GW (G0W0@HSE06) run on LiIn5S4Se4 [P-42m, No. 111], under uniaxial strain of +2% in the [110] direction, other dimensions fixed finished: calculated smallest direct gap = 2.431 eV
rSCAN run on BaAlBr6 [Fm-3m, No. 225], at 3 GPa finished: density of states within about 0.2 eV of the Fermi level = 1.117 states/eV per atom